First-principles data

P-doped (11-23)[1-100] symmetric tilt GB in hcp Ru, substitutional at a Ru site 1.7 Å from the GB plane, one solute per 0.83 nm² by DFT-r2SCAN (remark: this method missed its lab check) → segregation energy from a substitutional site in bulk Ru (negative if bound) -1.35 eV